DFT results

As measured, LiZnSb (GaGeLi type, P63mc) has a density of 5.222 g/cm³. When LiZnSb [F-43m] is calculated with DFT-r2SCAN, the density is 5.28 g/cm^3, the formation energy ΔE_cp relative to the most competing phases is -48 meV/atom and the cohesive energy of the solid is 2.32 eV atom⁻¹.
When GaO4P (C2221) is measured, the density is 3.26 g/cm³ (orthorhombic (pseudotetragonal), metastable modification, X-ray density). We ran r²SCAN+rVV10 on α-cristobalite GaO4P and found that its density is 3.44 g/cm^3, its formation energy ΔE_cp relative to the most competing phases is 15 meV/atom and its cohesive energy of the solid is 5.33 eV atom⁻¹.
In experiments on HI (phase not stated), the density is 3.58 g/cm³ (corrected to 0 K). We ran r²SCAN+D4 on HI [Cmc2_1] and found that its density is 3.64 g/cm^3.
When strontium protactinium nitride (SrPaN2) [P6_3/mmc] is calculated with DFT-PBEsol, the density is 8.78 g/cm^3 and the N(E_F) is 0.62 per eV per atom.
We ran r²SCAN+rVV10 on GeNiSi2 [P-3m1] and found that its density is 5.07 g/cm^3, its formation energy ΔE_cp relative to the most competing phases is 26 meV/atom, its cohesive energy of the solid is 4.90 eV atom⁻¹ and its N(E_F) is 0.20 per eV per atom.
We ran DFT-PBE on cubic perovskite SrTaO3 [Pm-3m] and found that its density is 7.85 g/cm^3, its formation energy ΔE_cp relative to the most competing phases is 70 meV/atom, its cohesive energy of the solid is 6.67 eV atom⁻¹ and its N(E_F) is 0.23 per eV per atom.
We ran DFT-r2SCAN on B8CaO6 [R-3m] and found that its density is 2.47 g/cm^3, its formation energy ΔE_cp relative to the most competing phases is 267 meV/atom and its cohesive energy of the solid is 6.32 eV atom⁻¹.
When rubidium beryllium oxide (Rb2Be2O3) [P2_1/c] is calculated with r²SCAN+rVV10, the density is 3.22 g/cm^3, the formation energy ΔE_cp relative to the most competing phases is 54 meV/atom and the cohesive energy of the solid is 4.84 eV atom⁻¹.
When intermetallic LiZn2 [P6_3/mmc] is calculated with r²SCAN+rVV10, the density is 5.46 g/cm^3, the formation energy ΔE_cp relative to the most competing phases is 100 meV/atom, the cohesive energy of the solid is 1.74 eV atom⁻¹ and the N(E_F) is 0.27 per eV per atom.
We ran r²SCAN+rVV10 on Cl2I4IrRh [C2] and found that its density is 5.97 g/cm^3, its formation energy ΔE_cp relative to the most competing phases is 24 meV/atom and its cohesive energy of the solid is 3.18 eV atom⁻¹.
We ran DFT-PBEsol on Hg2S3SeSr2 [Pm] and found that its density is 5.34 g/cm^3.
We ran DFT-PBEsol on SrCd4 [I4/mmm] and found that its density is 6.92 g/cm^3 and its N(E_F) is 0.55 per eV per atom.